First-principles data

Task: estimate the DFT-PBE result for ordered Mg₀.₅Zn₀.₅WO₄ [P2] ((001) plane strained biaxially by +3%, remaining dimensions unchanged).
Answer: nearest-neighbor distance averaged over all atoms 1.899 Å, d_min(W–first shell) 1.811 Å and distance from W to its farthest first-shell neighbor 2.199 Å

Q: What does DFT-PBE give for Sc₂Mo₄Al₃C₃ [Cmcm] ((001) plane strained biaxially by +1.6%, remaining dimensions unchanged)?
A: The nearest-neighbor distance averaged over all atoms is 2.291 Å, the d_min(Al–first shell) is 2.740 Å and the distance from Al to its farthest first-shell neighbor is 2.842 Å.

Q: What does DFT-PBEsol give for Ba₂Zr₆BCl₁₇ [I4/m] ((110) plane strained biaxially by +2.4%, remaining dimensions unchanged)?
A: The nearest-neighbor distance averaged over all atoms is 2.538 Å, the d_min(Zr–first shell) is 2.284 Å and the distance from Zr to its farthest first-shell neighbor is 2.714 Å.

Q: What does DFT-PBE give for Nb3Mo2N5 [C2/m] (on the lattice of Nb3Cr2N5)?
A: The nearest-neighbor distance averaged over all atoms is 2.112 Å and the mean bond length between the Mo site and its 6 nearest neighbours is 2.147 Å.

Task: estimate the DFT-PBEsol result for ordered CdSn₀.₅Si₀.₅O₃ [R3] ((10-10) plane strained biaxially by -3.6%, remaining dimensions unchanged).
Answer: nearest-neighbor distance averaged over all atoms 1.882 Å, d_min(O–first shell) 1.760 Å and distance from O to its farthest first-shell neighbor 2.147 Å

Q: What does DFT-PBE give for rhombohedral BaTiO₃ [R3m] (under uniaxial strain of +2% in the [0001] direction, other dimensions fixed)?
A: The nearest-neighbor distance averaged over all atoms is 2.053 Å, the d_min(Ba–first shell) is 2.814 Å and the distance from Ba to its farthest first-shell neighbor is 3.049 Å.

Q: What does DFT-PBEsol give for AuCuSn2 [Imm2] (-1.5% uniaxial strain along [010], other dimensions held)?
A: The nearest-neighbor distance averaged over all atoms is 2.615 Å, the d_min(Cu–first shell) is 2.431 Å and the distance from Cu to its farthest first-shell neighbor is 2.823 Å.

Q: What does DFT-PBEsol give for a sheet of MoReSe4 (+1.5% biaxial strain in its plane)?
A: The nearest-neighbor distance averaged over all atoms is 2.507 Å, the geometric thickness (center to center of the outermost atoms) is 3.530 Å, the d_min(Se–first shell) is 2.487 Å and the distance from Se to its farthest first-shell neighbor is 2.589 Å.